[r2SCAN+rVV10] glassy LaAlO3, reaction La-O + NH3 → La-NH2 + H-O of one molecule with one La-O bond, at one 2.37 Å bond picked for a low product, with the attacked La bonded to 6 O, and the leaving O to 4 La at angles of 96°, 115° and 138° to the bond (remark: this method missed its lab check on reaction energies; a learned potential made the glass; other bonds change too; the search is unsure in glasses with a metal; the attacked bond doesn't fully break): ΔG of reaction at 25 °C, 1 bar per gas = -0.24 eV, ΔG of reaction at 400 °C, 1 bar per gas = 0.39 eV, ΔG of reaction at 900 °C, 1 bar per gas = 1.17 eV
[scalar-relativistic Hartree-Fock] Mg + S system (two neutral atoms in free space), energies in the center-of-mass system, classical scattering by the repulsive branch of the lowest state identified (remark: not checked against measurements): elastic momentum-transfer cross section Qm at 100 eV = 2.72 Å², elastic momentum-transfer cross section Qm at 300 eV = 1.44 Å², elastic momentum-transfer cross section Qm at 1000 eV = 0.667 Å², elastic momentum-transfer cross section Qm at 3000 eV = 0.264 Å²
[CCSD(T)//ωB97X-D3(BJ)] dissociative electron attachment to gas-phase InCl2(OH2) yielding Cl⁻ and InCl(OH2) (remark: not checked against measurements): Eth (thermochemical, 0 K) = -1.49 eV
[HSE06] monoclinic hafnium(IV) oxide (P2_1/c), vanadium substitutional on Hf, spin magnetic moments of 2 and 3 μB in charge states -1 and -2, respectively (remark: the host also self-traps holes; such energies were too low in their lab check): Eem^vert (h⁺ capture, initial q = -2) = 3.56 eV